DFT results

Calculations on a C dangling bond (backed by three Si) with added SH near the interface of SiO2 on the polar faces of 4H-SiC (0.9 Å into the 4H-SiC from interface 2, the C face, (000-1), of 4H-SiC against SiO2) with HSE06 (remark: one site in one model; the site was built around H, so may be tight; a lower structure may be missing; not checked against measurements) yield a binding energy (positive if bound) relative to a free SH radical, charge +1 before and after of 2.23 eV, a binding energy (positive if bound) relative to a free SH radical, charge 0 before and after of 1.68 eV, a binding energy (positive if bound) relative to a free SH radical (Fermi level at the VBM of 4H-SiC) of 2.09 eV, a binding energy (positive if bound) relative to a free SH radical (Fermi level at mid-gap of 4H-SiC) of 1.68 eV and a binding energy (positive if bound) relative to a free SH radical (Fermi level at the CBM of 4H-SiC) of 0.38 eV.